Simulation summary

clean Cu(111), reaction [C8H17O3P]H* + Hf(NMe2)4 → [C8H17O3P]Hf(NMe2)3* + HNMe2 (Hf(NMe2)4 = tetrakis(dimethylamido)hafnium) at a full inhibitor layer of octylphosphonic acid (bound by OctPO3H2 → PC8H18O3* + ½ H2; 5.4 per nm²), less one molecule per cell,, in-plane cell area 1.48 nm², pressure of the gas 10 Pa; transition-state theory on optB88-vdW//r2SCAN+rVV10 (remark: not checked against measurements; from a constrained structure, not a true saddle; the final products' energy is unknown; the reference layer relaxed to a lower form; with estimated vibrations); log10 of the net rate per site in s⁻¹ at 150 °C, ignoring competing reactions: -51.1; log10 of the net rate per site in s⁻¹ at 250 °C, ignoring competing reactions: -42.4; log10 of the net rate per site in s⁻¹ at 350 °C, ignoring competing reactions: -36.4
a-SiO2 in the dried state (surface concentration of free OH: 1.4/nm²) with Si sites that are strained and exposed, reaction Ru(tmm)(CO)3 → Ru(tmm)(CO)2* + CO (Ru(tmm)(CO)3 = tricarbonyl(trimethylenemethane)ruthenium) at a full inhibitor layer of (dimethylamino)trimethylsilane (bound by SiMe3(NMe2) → SiC3H9* + C2H6N*; 0.7 per nm²), in-plane cell area 1.45 nm², pressure of the gas 10 Pa; transition-state theory on optB88-vdW//r2SCAN+rVV10 (remark: not checked against measurements; one patch of a glass that a learned potential made; the slab has a lower form; with estimated vibrations); log10 of the net rate per site in s⁻¹ at 150 °C, ignoring competing reactions: -8.2; log10 of the net rate per site in s⁻¹ at 250 °C, ignoring competing reactions: -6.8; log10 of the net rate per site in s⁻¹ at 350 °C, ignoring competing reactions: -5.9
clean Ru(0001), reaction [C2H3O2]* + Ru(C6H6)(chd) → [C2H3O2]Ru(C6H6)* + chd (Ru(C6H6)(chd) = (benzene)(1,3-cyclohexadiene)ruthenium) at a full inhibitor layer of acetic acid (bound by AcOH → C2H3O2* + ½ H2; 7.6 per nm²), in-plane cell area 1.57 nm², pressure of the gas 10 Pa; transition-state theory on optB88-vdW//r2SCAN+rVV10 (remark: not checked against measurements; from a constrained structure, not a true saddle; the true top may be higher; with estimated vibrations); log10 of the net rate per site in s⁻¹ at 150 °C, ignoring competing reactions: -28.7; log10 of the net rate per site in s⁻¹ at 250 °C, ignoring competing reactions: -23.2; log10 of the net rate per site in s⁻¹ at 350 °C, ignoring competing reactions: -19.6
non-crystalline Al2O3 with 7.2 surface OH groups per square nanometer, reaction O-H* + Ru(EtCp)(NC4H4) → O-Ru(NC4H4)* + EtCpH (Ru(EtCp)(NC4H4) = (ethylcyclopentadienyl)(pyrrolyl)ruthenium), in-plane cell area 1.11 nm², pressure of the gas 10 Pa; transition-state theory on r2SCAN+rVV10 (remark: this method missed its lab check on sticking probabilities; a lower path may exist; an upper limit; one patch of a glass that a learned potential made; the slab has a lower form); log10 of the net rate per site in s⁻¹ at 150 °C, ignoring competing reactions: -20.6; log10 of the net rate per site in s⁻¹ at 250 °C, ignoring competing reactions: -13.5; log10 of the net rate per site in s⁻¹ at 450 °C, ignoring competing reactions: -8.4
bare Mo(110), reaction CHO2* + H2 → HCOOH + H* at a full inhibitor layer of HCOOH (bound by HCOOH → CHO2* + ½ H2; 7.2 per nm²), 1.54 nm² cell, gas at 10 Pa; transition-state theory on optB88-vdW//r2SCAN+rVV10 (remark: r2SCAN+rVV10 missed its lab check on layers' densities and losses; a lower path may exist; the saddle may be that of another motion); log10 of the net rate per site in s⁻¹ at 150 °C, ignoring competing reactions: -15.4; log10 of the net rate per site in s⁻¹ at 250 °C, ignoring competing reactions: -11.8; log10 of the net rate per site in s⁻¹ at 350 °C, ignoring competing reactions: -9.4; log10 of the net rate per site in s⁻¹ at 450 °C, ignoring competing reactions: -7.6
amorphous HfO2 with 6.7 OH per nm², reaction O-[C4H12NSi]* + Hf(OiPr)4 → O-Hf(OiPr)3* + [C4H12NSi]OiPr (Hf(OiPr)4 = tetraisopropoxohafnium) at a full inhibitor layer of bis(dimethylamino)dimethylsilane (bound by SiMe2(NMe2)2 + H* → SiC4H12N* + C2H7N; 1.7 per nm²), 1.19 nm² cell, gas at 10 Pa; transition-state theory on rev-vdW-DF2//r2SCAN+rVV10 (remark: not checked against measurements; crowded by its periodic images; one patch of a glass that a learned potential made; with estimated vibrations); log10 of the net rate per site in s⁻¹ at 150 °C, ignoring competing reactions: -20.2; log10 of the net rate per site in s⁻¹ at 250 °C, ignoring competing reactions: -17.2; log10 of the net rate per site in s⁻¹ at 350 °C, ignoring competing reactions: -15.2
bare W(110), reaction C11H19O2* + H2 → Hthd + H* at a full inhibitor layer of 2,2,6,6-tetramethyl-3,5-heptanedione (enol) (bound by Hthd → C11H19O2* + ½ H2; 1.3 per nm²), 1.48 nm² cell, gas at 10 Pa; transition-state theory on rev-vdW-DF2//r2SCAN+rVV10 (remark: r2SCAN+rVV10 missed its lab check on layers' densities and losses); log10 of the net rate per site in s⁻¹ at 150 °C, ignoring competing reactions: -26.8; log10 of the net rate per site in s⁻¹ at 250 °C, ignoring competing reactions: -17.8; log10 of the net rate per site in s⁻¹ at 350 °C, ignoring competing reactions: -12.3; log10 of the net rate per site in s⁻¹ at 450 °C, ignoring competing reactions: -9.2
clean Rh(111), reaction Hf(NMe2)4 → C8H23HfN4* + H* (by C-H scission; Hf(NMe2)4 = tetrakis(dimethylamido)hafnium) at a full inhibitor layer of butanethiol (bound by BuSH → C4H9S* + ½ H2; 7.0 per nm²), in-plane cell area 0.99 nm², pressure of the gas 10 Pa; transition-state theory on rev-vdW-DF2//r2SCAN+rVV10 (remark: not checked against measurements; a surface atom is drawn up, over an unknown barrier; from a constrained structure, not a true saddle; its electronic state is in doubt; r2SCAN+rVV10's magnetism here may be an artefact; the final products' energy is unknown; with estimated vibrations); log10 of the net rate per site in s⁻¹ at 150 °C, ignoring competing reactions: -91.5; log10 of the net rate per site in s⁻¹ at 250 °C, ignoring competing reactions: -75.3; log10 of the net rate per site in s⁻¹ at 350 °C, ignoring competing reactions: -64.3